Simulation summary

1. Mg₂GeSe₄ (No. 62): vdW-DF-cx mean atomic volume 24 Å³ per atom